Simulation summary

amorphous Si3N4 with NH2 and NH surface densities of 4.3 and 4.3 nm⁻², respectively, O atom (in C9H10O2Ru; bonded to C) of reacted RuCpEt(CO)2 (inserted into a surface Si-N bond), 0.86 nm⁻² coverage; r2SCAN on r2SCAN+rVV10 geometries (remark: one small patch, and a learned potential made the glass; the surface is metastable, as it has a lower form; other products may be lower); net Bader charge of the oxygen atom in the ground state -1.21 e; Bader charge of O with the core hole (hole charge included) -0.73 e; adsorbate Bader electron gain in the core-hole state (overstates charge transfer) 0.15
gaseous CoHCl, name: chlorohydridocobalt; ωB97X-D3(BJ); internuclear separation R(Co–H) 1.568 Å; internuclear separation R(Co–Cl) 2.151 Å; Cl–Co–H angle 179 degrees
bare Cu(111), ordered monolayer of the amine C18H39N (R-NH2 → RNH2*, R = octadecyl), 4.55 molecules per nm², 1 per cell; rev-vdW-DF2; number of gauche defects in the chains 0 per cell; ⟨N_bonds⟩ (molecule–surface) 1 per molecule; bond distance between the adsorbate N and the surface Cu 2.19 Å
clean Ru(0001), Si atom (in C3H7Cl2Si; bonded to C and 2 Cl, and to Ru of the surface) of reacted Si(nPr)Cl3 (split into C3H7Cl2Si (on Ru) and Cl (on Ru)), 0.99 nm⁻² coverage; PBEsol ΔSCF on r2SCAN+rVV10 geometries (remark: its lab check passed, but had no case like this; other products may be lower); Si 2p3/2 binding energy (referenced to the Fermi level, calibrated to one measured line) 100.79 eV
amorphous In-Ga-Zn oxide (In:Ga:Zn = 1:1:2), Zn atom (neighbours O at 1.89, 2.04 and 2.09 Å; nearest metal Zn at 2.56 Å; 2.07 Å from the defect) at an O vacancy (charge +1; the missing O was bonded to 1 In, 1 Ga and 2 Zn; nearest metals Zn at 1.8 Å, Zn at 2.1 Å, In at 2.1 Å, Ga at 2.4 Å and Zn at 3.5 Å); LAK on r2SCAN geometries (remark: not checked against measurements; a learned potential made the glass; it may ionize in a larger cell; the isotropic part lacks core polarization; this form is never the stable one in HSE06); Fermi contact term a_iso for ⁶⁷Zn 203 MHz; ⁶⁷Zn hyperfine tensor eigenvalue closest to zero 191 MHz; intermediate-magnitude principal component of the zinc-67 hyperfine interaction 194 MHz; zinc-67 principal hyperfine parameter A of largest magnitude 223 MHz
amorphous HfO2 film surface with an areal OH density of 6.7/nm², reaction Hf(NMe2)4 → HfC8H24N4(H)* (in which the surface's O-H bond parts, with what it took from the surface in brackets; Hf(NMe2)4 = tetrakis(dimethylamido)hafnium) at a full inhibitor layer of (dimethylamino)trimethylsilane (bound by SiMe3(NMe2) + H* → SiC3H9* + C2H7N; 2.5 per nm²), supercell area of 1.19 nm²; r2SCAN+rVV10 (remark: not checked against measurements; one patch of a glass that a learned potential made); ETS − E(separated reactants) -0.57 eV; activation barrier from the adsorbed state 0.37 eV; inhibitor-induced shift in transition-state energy (inhibited minus uninhibited surface, each at its best site) 1.88 eV
gaseous SnCl2Br, name: bromodichlorotin; ωB97M-V//ωB97X-D3(BJ); proportion of Sn 5s character in the extra electron's orbital in the optimised anion structure 29 %; proportion of Cl 3p character in the extra electron's orbital in the optimised anion structure 27 %; proportion of Sn 5p character in the extra electron's orbital in the optimised anion structure 21 %; proportion of Br 4p character in the extra electron's orbital in the optimised anion structure 21 %; √⟨r²⟩ of the excess-electron orbital at the anion's equilibrium structure 2.3 Å
reaction 1/2 [IrCl3]2(g) + 3/2 HCHO(g) → Ir(s) + 3/2 CO(g) + 3 HCl(g); optB88-vdW//rev-vdW-DF2 (remark: this method missed its lab check, putting depositions too far uphill); ZPE-uncorrected reaction energy (electronic energies only) -1.13 eV; ΔrG at 200 °C, pi = 1 bar for every gas -2.97 eV; ΔrG at 300 °C, pi = 1 bar for every gas -3.30 eV; ΔrG at 400 °C, pi = 1 bar for every gas -3.63 eV